{"compound": "indium monophosphide", "space_group": "F-43m, #216", "system": "in shear on (111) along [-1-12], other stresses relaxed", "method": "DFT (r2SCAN)", "bond distance r_In–P (bond with the largest elongation, shear strain 17.5%) [angstrom]": 2.591, "bond distance r_In–P (bond with the largest elongation, shear strain 21%) [angstrom]": 2.609, "bond distance r_In–P (bond with the largest elongation, shear strain 24.5%) [angstrom]": 2.633, "bond distance r_In–P (bond with the largest elongation, shear strain 28%) [angstrom]": 2.662}